Simulation summary

Bi on Pd's site in amorphous Pd80Si20, mean over sites
functional: RPBE on r2SCAN geometries
remark: not checked against measurements; a learned potential made the glass; some hops differ from the host atom's; sites were chosen for an easy hop of the host's atom
vacancy binding energy, E_b, with a neighbouring Pd vacancy (positive if attractive): 0.40 eV

V substituting for Pd in amorphous Pd80Si20, mean over sites
functional: PBEsol on r2SCAN geometries
remark: not checked against measurements; a learned potential made the glass; some hops differ from the host atom's; sites were chosen for an easy hop of the host's atom
vacancy binding energy, E_b, with a neighbouring Pd vacancy (positive if attractive): -0.15 eV

Si substituting for Pd in amorphous Pd80Si20, mean over sites
functional: DFT-r2SCAN
remark: not checked against measurements; a learned potential made the glass; some hops differ from the host atom's; only 2 sites gave a value; sites were chosen for an easy hop of the host's atom
vacancy binding energy, E_b, with a neighbouring Pd vacancy (positive if attractive): 0.47 eV